* CoPt2Ni intermetallic (Cm, monoclinic), -1.5% [100] uniaxial strain: PET-OMat-S (machine-learned potential) average volume per atom 13.3 A^3/atom
* In2GaP2Sb (P3m1): PET-OMAD-S (machine-learned potential) average volume per atom 26.4 A^3/atom
* In2Ga2P3As (Pmm2): PBEsol average volume per atom 23.3 A^3/atom
* CuSbTe2 (R3m), at 6 GPa: LDA average volume per atom 22.8 A^3/atom
* barium titanium tin oxide Ba3Ti2SnO9 (Cmmm, orthorhombic), +2.4% [100] uniaxial strain: r2SCAN average volume per atom 13.4 A^3/atom
* TiMo intermetallic (Pm-3m, cubic): PBE average volume per atom 15.8 A^3/atom
* Ge2Bi2Se2Te3 (Cm, monoclinic): PET-MAD-S 1.6 (machine-learned potential) average volume per atom 31.2 A^3/atom
* WMo3S4Se4 (P3m1, trigonal), +1.5% [11-20] uniaxial strain: PET-MAD-S 1.6+D3(BJ) (machine-learned potential) average volume per atom 19.4 A^3/atom